Simulation summary

Ga4Pd3Ca2 (space group Cmce) was studied in r2SCAN, where its Im ε_inter at ħω = 0.5 eV equals 98, its Im ε_inter at ħω = 0.75 eV equals 61, its Im ε_inter at ħω = 1 eV equals 47, its Im ε_inter at ħω = 1.25 eV equals 28, its Im ε_inter at ħω = 1.5 eV equals 20 and its Im ε_inter at ħω = 2 eV equals 12. Zn2Au2Y (space group I4/mmm) was studied in r2SCAN, where its Im ε_inter at ħω = 0.5 eV equals 73, its Im ε_inter at ħω = 0.75 eV equals 29, its Im ε_inter at ħω = 1 eV equals 20, its Im ε_inter at ħω = 1.25 eV equals 23, its Im ε_inter at ħω = 1.5 eV equals 18 and its Im ε_inter at ħω = 2 eV equals 7.2. GaZnMg14 (space group Amm2) was studied in r2SCAN, where its CIE L* equals 96, its CIELAB a* equals 0.00, its b* (CIELAB color) equals 0.00 and its colour coordinate C* (CIELAB) equals 0.00. Within r2SCAN, ordered W0.5Mo0.5 (space group Cmmm) (remark: metallic, and in good metals electrons carry most of the heat) is found to have a Wiedemann–Franz electronic thermal conductivity at 300 K of 140 W m⁻¹ K⁻¹, a B/G of 2.06, a speed of longitudinal sound waves of 5.77 km/s, a sound velocity vT (shear mode) of 3.13 km/s, a Debye velocity of 3.49 km/s, a Debye characteristic temperature of 415 K and a glass limit of κ_lat of 1.1 W m⁻¹ K⁻¹. Within r2SCAN+rVV10, TcK2Br5Cl (space group I4mm) is found to have an electron effective mass of 1.70 m_e. AlIr2NiZr3Mg2 (space group Amm2) was studied in r2SCAN, where its stiffness matrix element C44 equals 46.6 GPa, its stiffness matrix element C55 equals 77.6 GPa and its stiffness matrix element C66 equals 67.2 GPa. Pt9Pd2Ti (space group P4/mmm) was studied in r2SCAN, where its B0 equals 251 GPa. Within r2SCAN, Fe5Co3 (space group Pmmm) is found to have a stiffness matrix element C11 of 320 GPa, a stiffness matrix element C12 of 147 GPa, a stiffness matrix element C13 of 150 GPa, a stiffness matrix element C22 of 376 GPa, a stiffness matrix element C23 of 81.8 GPa and a stiffness matrix element C33 of 351 GPa.